First-principles data

wurtzite AlN(0001) film sandwiched between Si-terminated NiSi2(111) electrodes under short-circuit conditions, 8 cation planes thick, fluorite-type NiSi2 strained to fit the film, abrupt single-domain model, planes counted from the interface that the polarization points away from by r2SCAN+rVV10 (remark: not checked against measurements; the electrode is strained by up to 5.8%; an electrode reconstructed) -> g(E_F) for cation layer 7 0.0026 per eV per cation, g(E_F) for cation layer 8 0.024 per eV per cation
gas-phase dissociative ionization e⁻ + TiCl3(OSiMe3) → TiCl2(OSiMe3)⁺ (rearranged) + Cl + 2 e⁻ by B2GP-PLYP-D3(BJ)//ωB97X-D3(BJ) (remark: not checked against measurements) -> 0 K thermochemical threshold energy 11.53 eV
3C-SiC (F-43m), Gd on C's site, charge +3, Gd relaxed off the site, no free-carrier scattering, 1e20 defects/cm³ by PBEsol (partly with r2SCAN force constants) + T-matrix and Boltzmann transport (remark: the same calculation in r2SCAN missed its lab check on dopants that give free carriers; the defect's scattering is probably a little low; from a small supercell, whose images affect the defect strongly) -> mean phonon-defect scattering rate τ⁻¹ at 2 THz from the force-constant perturbation V_K alone 0.60 ns⁻¹, mean phonon-defect scattering rate τ⁻¹ at 3 THz from the force-constant perturbation V_K alone 5.7 ns⁻¹, mean phonon-defect scattering rate τ⁻¹ at 4 THz from the force-constant perturbation V_K alone 150 ns⁻¹, mean phonon-defect scattering rate τ⁻¹ at 6 THz from the force-constant perturbation V_K alone 150 ns⁻¹, mean phonon-defect scattering rate τ⁻¹ at 8 THz from the force-constant perturbation V_K alone 210 ns⁻¹, mean phonon-defect scattering rate τ⁻¹ at 12 THz from the force-constant perturbation V_K alone 200 ns⁻¹
otherwise clean Si(001)-(2×1) surface, band of the Si-H stretch of SiH bonded to three Si (one mode per cell) at the reacting site after the step SiH2* → SiH* + H* (bridging neighbouring atoms of two dimers in one row (Si and Ge)), cell covering 2.4 square nanometres by rev-vdW-DF2 (remark: the product may have lower forms) -> average bond length for the stretching mode 1.506 angstrom
short-circuited Hf(0001)/wurtzite Al0.67Sc0.33N(0001)/Hf(0001) capacitor, 8 cation planes thick, ordered alloy with zigzag chains of the rarer cation, hcp Hf strained to fit the film, single domain, planes counted from the interface that the polarization points away from by r2SCAN+rVV10 (remark: not checked against measurements; an interface reacted) -> g(E_F) for cation layer 7 0.017 per eV per cation, g(E_F) for cation layer 8 0.095 per eV per cation
La-doped wurtzite Al0.67Sc0.33N with La on 8.33% of cation sites, (0001) thin film under +2% biaxial strain, one quasirandom Al28Sc16La4N48 supercell by HSE06 on r2SCAN+rVV10 geometries (remark: this method missed its lab check) -> calculated bandgap energy (counting any defect levels) 3.7 eV
solid Ga2(C6H14NO)2(Me)4 (C6H14NO has SMILES CNCC(C)(C)C[O-]), molecular crystal, space group P21/c, Z = 2 in the primitive cell, hypothetical structure based on the Al analogue by rev-vdW-DF2 -> density ρ 1.349 g/cm3, unit cell dimension along the unique axis 12.124 angstrom
β-Si3N4(0001) with 6.0 surface NH2 and 6.0 surface NH species per square nanometre, reaction Hf-N-H* + SiH2Cl2 → Hf-N-SiH2Cl* + HCl (next cycle's ligand exchange; following N-H* + HfCl4 → N-HfCl3* + HCl and then N-HfCl3* + NH3 → N-HfCl2(NH2)* + HCl and then N-HfCl2(NH2)* + NH3 → N-HfCl(NH2)2* + HCl and then N-HfCl(NH2)2* + NH3 → N-Hf(NH2)3* + HCl; the grafted Hf is bonded to one N and two NH2 of the surface), cell cross-section 1.50 nm² parallel to the surface by r2SCAN+rVV10 (remark: other bonds change too) -> zero-point vibrational contribution to the energy of reaction, from isolated reactants to isolated products -0.12 eV